Calculated properties

| Compound | Symmetry | System | Theory | Remark | Result |
|---|---|---|---|---|---|
| HfZrO₄ | Pc, No. 7 | missing Zr atom (VZr), polar orthorhombic phase, Hf and Zr in alternate (001) planes, charge -1, spin 1/2, about C1 symmetry, nucleus: Zr with 7 O at 2.09 to 2.32 Å, 2.98 Å from the atom with the most spin | HSE | the state is in doubt | quadrupolar coupling constant of ⁹¹Zr -36.6 MHz; asymmetry parameter η 0.86; atomic spin population (Voronoi partitioning) 0.008 electrons; spin-up minus spin-down s occupation in the atom's PAW sphere 0.003 electrons; p-orbital spin population in the atom's PAW sphere 0.002 electrons; integrated d spin density inside the atomic PAW sphere 0.002 electrons |
| monoclinic ZrO₂ | - | Zr self-interstitial (Zrᵢ), charge -1, spin 1/2, about C1 symmetry, nucleus: Zr with 7 O at 2.14 to 2.31 Å and 1 Zr at 2.67 Å, with the most spin | r²SCAN on HSE06 geometries | not checked against measurements | quadrupolar coupling constant of ⁹¹Zr 28.8 MHz |